Simulation summary

Task: estimate the r2SCAN molecular dynamics result for the recoil ejection of Si from the surface of a-SiO₂ bearing 4.1 Si–CH₃ groups per nm² (individual trajectory of silicon recoiling perpendicularly outward from 5.60 Å below the slab's highest atom, initial kinetic energy 28.22 eV, 4 Si–O bonds to the surface, 0 K, 1.45 nm² cell) (remark: a learned potential made the glass).
Answer: force pulling the Si back (at 3.97 fs) 12.12 eV/Å, force pulling the Si back (at 8.38 fs) 4.71 eV/Å, force pulling the Si back (at 12.32 fs) 6.46 eV/Å, force pulling the Si back (at 17.44 fs) 6.44 eV/Å, force pulling the Si back (at 23.29 fs) 6.07 eV/Å and force pulling the Si back (at 30.13 fs) 5.48 eV/Å